Computed values

Si in place of one Cu atom in the top plane of the Cu(111) surface by RPBE on rescaled rev-vdW-DF2 geometries (remark: the same calculation in rev-vdW-DF2 missed its lab check on pure metals) => Si_Cu defect formation energy with chemical potentials from solid Si and solid Cu -0.46 eV, segregation energy E_seg with respect to the same type of site at a depth of 4.1 Å (negative if this site is favoured) -0.23 eV
tungsten replacing one ruthenium atom in the topmost atomic plane of the aluminum/ruthenium-terminated (110) surface of RuAl by RPBE on rescaled rev-vdW-DF2 geometries (remark: the same calculation in rev-vdW-DF2 missed its lab check on pure metals) => W_Ru defect formation energy with chemical potentials from solid W and solid Ru 0.98 eV, segregation energy E_seg with respect to the same type of site at a depth of 4.2 Å (negative if this site is favoured) -0.28 eV
Al in place of one Ni atom in the top plane of the ferromagnetic Ni(111) surface by rev-vdW-DF2 (remark: this method missed its lab check on pure metals) => Al-for-Ni substitutional energy E_subst (reference states: pure solid Al, pure ferromagnetic solid Ni) -1.77 eV, segregation energy E_seg with respect to the same type of site at a depth of 4.0 Å (negative if this site is favoured) -0.24 eV
Ga in place of one Al atom 4.9 Å below the Al/Sc-terminated Al3Sc(111) surface by rev-vdW-DF2 (remark: this method missed its lab check on pure metals) => substitutional incorporation energy (Ga source: gaseous GaH₃ minus 3/2 H₂, Al sink: crystalline Al) -1.59 eV
Hf substituting for one Si atom at a depth of 3.1 Å in Si-terminated C54 TiSi₂(111), axes a < b < c by RPBE on rescaled rev-vdW-DF2 geometries (remark: the same calculation in rev-vdW-DF2 missed its lab check on pure metals; the clean surface is partly reconstructed) => Hf_Si defect formation energy with chemical potentials from solid Hf and solid Si 0.76 eV, segregation energy E_seg with respect to the same type of site at a depth of 4.4 Å (negative if this site is favoured) -0.46 eV
Al substituting for one Ru atom 3.9 Å beneath the stepped Ru(10-15) surface by r2SCAN+rVV10 on rescaled rev-vdW-DF2 geometries (remark: the same calculation in rev-vdW-DF2 missed its lab check on pure metals) => Al_Ru defect formation energy with chemical potentials from solid Al and solid Ru -0.81 eV
Rh(110) slab with a single Ru-for-Rh substitution at 4.0 Å depth by BEEF-vdW on rescaled rev-vdW-DF2 geometries (remark: the same calculation in rev-vdW-DF2 missed its lab check on pure metals) => Ru_Rh defect formation energy with chemical potentials from solid Ru and solid Rh 0.02 eV, segregation energy E_seg with respect to the same type of site at a depth of 5.2 Å (negative if this site is favoured) -0.02 eV
tantalum replacing one aluminum atom in the outermost layer of the (110) surface of IrAl terminated by aluminum and iridium by rev-vdW-DF2 (remark: this method missed its lab check on pure metals) => Ta_Al defect formation energy with chemical potentials from solid Ta and solid Al 0.81 eV, segregation energy E_seg with respect to the same type of site at a depth of 4.4 Å (negative if this site is favoured) -0.49 eV